HSE12s predicts that Co4RhNiAl6 in Imm2 has a theoretical energy gap of 0.0 eV.
Measurements on unstrained W2B (I4/mcm) find a band gap of 0 eV (a metal, no gap). TPSS predicts that W2B (ditungsten boride) in I4/mcm (uniaxial [001] strain of -1.5%) has a theoretical energy gap of 0.0 eV.
r2SCAN+SOC predicts that ZrV2S in Cmcm has a theoretical energy gap of 0.0 eV.
DFT (LDA) gives SrSn2Se3 in Immm (uniaxial [010] strain of +1.2%) a theoretical energy gap of 0.6 eV.